Calculated properties

TiCrTe4 (C2/m), sheet, 1 layer by LDA (remark: doubtful: it includes the strain energy of another functional's geometry) -> formation energy -0.34 eV per atom
TlNa3Te3 (Pm-3m) by r2SCAN -> formation energy -0.65 eV per atom
Nb2AsP (Pc) by PBE (remark: doubtful: it includes the strain energy of another functional's geometry) -> formation energy -0.84 eV per atom
MoTiC (I-4m2) by PBEsol -> formation energy -0.45 eV per atom
NiNb2S5 (Cmcm), sheet, 1 layer by PBE+D3(BJ) -> formation energy -0.91 eV per atom
IrPt3Ge2Si2 (Pm) by PBE -> formation energy -0.57 eV per atom
Ge7C (P-43m) by r2SCAN -> formation energy 0.30 eV per atom
La3Y3Nb2O14 (C2) by r2SCAN -> formation energy -3.66 eV per atom
SnZrSe4 (P2/m) by PBE+D3(BJ) -> formation energy -0.80 eV per atom
Al4Ba (I4/mmm) by PBE -> formation energy -0.25 eV per atom; vs experiment: formation enthalpy = -28 kcal/mol (298 K)
Ni3Co3Fe2 (P-4m2) by PBE -> formation energy -0.05 eV per atom
TiZr2HfN4 (R3m) by PBE -> formation energy -1.73 eV per atom
Ru2GeSi (P2_1) by PBE (remark: doubtful: it includes the strain energy of another functional's geometry) -> formation energy -0.38 eV per atom
NiZrSi2 (Pmn2_1) by PBE -> formation energy -0.64 eV per atom
BiSbI6 (R3), nanosheet, 1L by PBE+D3(BJ) -> formation energy -0.66 eV per atom
Ga2Cr3Nb3 (R32) by SCAN (remark: doubtful: it includes the strain energy of another functional's geometry) -> formation energy 0.02 eV per atom
HfScSi (P6_3/mmc) by RPBE (remark: doubtful: it includes the strain energy of another functional's geometry) -> formation energy -0.42 eV per atom
MoTiN (I4_1md) by LDA (remark: doubtful: it includes the strain energy of another functional's geometry) -> formation energy -1.13 eV per atom
FeCo8Se4S4 (I4/mmm) by r2SCAN (remark: doubtful: it includes the strain energy of another functional's geometry) -> formation energy -0.27 eV per atom
ZnSn5O6 (Pm) by PBE+D3(BJ) -> formation energy -1.30 eV per atom
cubic silicon diphosphide by PBEsol -> formation energy -0.21 eV per atom
SiGe2N4 (P1) by PET-OMat-S+D3(BJ) (machine-learned potential) -> formation energy -0.56 eV per atom
Sc2AsPO8 (I-4m2) by PBEsol -> formation energy -2.62 eV per atom
Ga6P2NAs3 (P31m) by r2SCAN -> formation energy -0.40 eV per atom